| compound | space group | case | functional | remark | result |
|---|---|---|---|---|---|
| platinum telluride Pt3Te2 | R32 | (10-11) slab, slab: large | RPBE | - | adsorption energy of O by RPBE 2.50 eV |
| TaPt12In3 intermetallic | P4/mmm | (114) slab | RPBE | - | adsorption energy of O by RPBE -0.43 eV; adsorption energy of C by RPBE 1.89 eV; adsorption energy of C less that of O by RPBE 2.322 eV |
| CaBe2Ge2-type LaNi2As2 (112) | - | - | RPBE | - | adsorption energy of O by RPBE -0.195 eV; adsorption energy of OOH by RPBE 2.69 eV; adsorption energy of O less that of OOH by RPBE -2.88 eV |
| Mg3TiNi2 intermetallic | Fd-3m | (111) slab | RPBE | - | adsorption energy of O by RPBE -2.48 eV |
| Fe4Ag intermetallic | Fmmm | (001) slab | RPBE | - | adsorption energy of O by RPBE 0.01 eV; adsorption energy of C by RPBE 1.53 eV; adsorption energy of C less that of O by RPBE 1.521 eV |
| zirconium beryllium arsenide Zr2BeAs | P21/m | - | RPBE | −2.86 eV and −2.84 eV on other faces | adsorption energy of O by RPBE -3.399 eV |
| MnP-type MoAs (101) | - | - | RPBE | - | adsorption energy of O by RPBE -0.36 eV; adsorption energy of C by RPBE 2.62 eV; adsorption energy of C less that of O by RPBE 2.98 eV |
| manganese vanadium germanide Mn2VGe | Fm-3m | (110) slab | RPBE | relaxed again to a volume 12% smaller than its try's | adsorption energy of O by RPBE -1.48 eV; adsorption energy of C by RPBE 1.28 eV; adsorption energy of C less that of O by RPBE 2.76 eV |
| Cu2GeTe3 (010) | Imm2 | slab: large | RPBE | - | adsorption energy of O by RPBE 1.719 eV |
| L10 TiAl (101) | - | slab: large | RPBE | - | adsorption energy of O by RPBE -2.486 eV |
| MnCoGa | I4mm | (110) surface | RPBE | - | adsorption energy of O by RPBE 0.08 eV |
| NbRh4In3 intermetallic | I4/mmm | (114) slab | RPBE | - | adsorption energy of O by RPBE -0.69 eV |
| CaAg10Al2 intermetallic | C2/m | slab: large | RPBE | - | adsorption energy of O by RPBE -0.311 eV; adsorption energy of OOH by RPBE 2.42 eV; adsorption energy of O less that of OOH by RPBE -2.73 eV |
| RhB | P63/mmc | (10-12) surface | RPBE | - | adsorption energy of O by RPBE -0.60 eV; adsorption energy of CO by RPBE -1.21 eV; adsorption energy of O less that of CO by RPBE 0.61 eV |
| Ti4SiN2 (130) | Cmcm | - | RPBE | - | adsorption energy of O by RPBE -2.469 eV |
| FeNi4 | Cmmm | (151) surface, slab: large | RPBE | - | adsorption energy of O by RPBE 0.074 eV |
| LaZn11 intermetallic | I41/amd | (210) slab | RPBE | relaxed again to a volume 8% larger than its try's | adsorption energy of O by RPBE -0.78 eV; adsorption energy of CO by RPBE -0.57 eV; adsorption energy of O less that of CO by RPBE -0.21 eV |
| Ti3Co2Ga3 intermetallic | P-62m | (10-10) slab | RPBE | - | adsorption energy of O by RPBE -1.91 eV; adsorption energy of C by RPBE 1.35 eV; adsorption energy of C less that of O by RPBE 3.265 eV |
| niobium silicide NbSi | Cmcm | (111) slab | RPBE | - | adsorption energy of O by RPBE -0.644 eV |
| GdNiAl2 intermetallic | Cmcm | (010) slab | RPBE | - | adsorption energy of O by RPBE -2.42 eV |
| Heusler Co2MnSn (110) | - | slab: large | RPBE | - | adsorption energy of O by RPBE -0.44 eV |
| SrCu4Sn2 | I4/mcm | (100) surface | RPBE | - | adsorption energy of O by RPBE 0.058 eV; adsorption energy of OOH by RPBE 2.50 eV; adsorption energy of O less that of OOH by RPBE -2.44 eV |
| Mn3Pt intermetallic | P63/mmc | (0001) slab | RPBE | - | adsorption energy of O by RPBE -1.08 eV; adsorption energy of N by RPBE -0.73 eV; adsorption energy of N less that of O by RPBE 0.353 eV |
| Pd4Cu5 intermetallic | I4/mmm | (301) slab | RPBE | - | adsorption energy of O by RPBE 1.211 eV; adsorption energy of OOH by RPBE 3.78 eV; adsorption energy of O less that of OOH by RPBE -2.56 eV |
| Sm4RhCu3 intermetallic | Pmm2 | (001) slab | RPBE | - | adsorption energy of O by RPBE -2.01 eV; adsorption energy of CO by RPBE -1.25 eV; adsorption energy of O less that of CO by RPBE -0.76 eV |
| Ti2ZnN MAX phase (0001) | - | - | RPBE | - | adsorption energy of O by RPBE -2.81 eV |
| SrPd6Ga4 | P-6m2 | (20-21) surface | RPBE | - | adsorption energy of O by RPBE 0.01 eV; adsorption energy of CO by RPBE -1.14 eV; adsorption energy of O less that of CO by RPBE 1.153 eV |
| silver copper iodide AgCuI2 | I-42d | (110) slab | RPBE | relaxed again to a volume 10% larger than its try's | adsorption energy of O by RPBE 3.03 eV; adsorption energy of CO by RPBE -0.59 eV; adsorption energy of O less that of CO by RPBE 3.62 eV |
| indium hafnium nitride InHf4N3 | P63/mmc | (0001) slab | RPBE | - | adsorption energy of O by RPBE -2.93 eV; adsorption energy of C by RPBE 1.35 eV; adsorption energy of C less that of O by RPBE 4.28 eV |
| Mn5Si2 | P41212 | (110) surface | RPBE | - | adsorption energy of O by RPBE -1.23 eV; adsorption energy of N by RPBE -0.99 eV; adsorption energy of N less that of O by RPBE 0.241 eV |
| manganese iron silicide MnFeSi | P3m1 | (11-20) slab | RPBE | - | adsorption energy of O by RPBE -0.63 eV; adsorption energy of C by RPBE 2.08 eV; adsorption energy of C less that of O by RPBE 2.708 eV |
| Co9Ge4B2 (110) | I-42m | slab: large | RPBE | - | adsorption energy of O by RPBE 0.058 eV |